Computed values

Compound  Space group  Functional  Calculated onset above band gap [eV]  Onset of direct absorption at 10 per μm [eV]  Direct absorption at 589 nm [per μm]  Efficiency of an ideal solar cell 0.5 μm thick by direct absorption [%]
Ba3P2S8  R-3m  r2SCAN+rVV10 shifted to the HSE06 gap  0.49  4.02  0.00  3.0
CdCaPH  P63mc  r2SCAN shifted to the HSE06 gap  0.69  3.20  0.00  9.1
Pb3SeS2  C2/c  r2SCAN+rVV10 shifted to the HSE06 gap  0.17  1.89  15  22.3
Cs5AsP4Se12  P42/m  r2SCAN+rVV10 shifted to the HSE06 gap  0.35  3.06  0.00  8.1
PuU2Na3N6  C2/m  r2SCAN shifted to the HSE06 gap  0.00  2.08  14  21.3
FrCuCl6  P-1  r2SCAN+rVV10 shifted to the HSE06 gap  0.17  2.00  4.1  17.9
Rb3LiPb4  Cmcm  r2SCAN shifted to the HSE06 gap  0.31  1.27  46  13.4
CuPtTaO6  P42nm  r2SCAN shifted to the HSE06 gap  0.06  1.71  31  30.0
AuCN  P6mm  r2SCAN+rVV10 shifted to the HSE06 gap  0.49  2.23  6.4  15.7
ordered Cd0.5Zn0.5Se0.5S0.5  P3m1  r2SCAN shifted to the HSE06 gap  0.07  3.64  2.2  25.4
Cs3KPo2  P-4m2  r2SCAN shifted to the HSE06 gap + spin-orbit coupling  0.41  2.73  2.6  17.6
RbRu(HF2)F4  P1  r2SCAN shifted to the HSE06 gap  1.29  6.00  0.00  0.4